Task: estimate the r2SCAN+rVV10 result for an isolated Co adatom on Al(111) whose top layer contains Ru at a fraction of 1/4 (remark: a lower site may have been missed; the adatom is metastable, as it's lower once it enters or rearranges the surface; functionals disagree on its spin; the added element's arrangement is assumed).
Answer: d_min(adatom–Al) at the lowest-energy adsorption site 2.41 Å, adsorption height at the most stable site, measured from the clean surface's topmost atom 1.66 Å and adatom local spin magnetic moment, magnitude, by Hirshfeld analysis at the energetically most favorable site 1.99 Bohr magnetons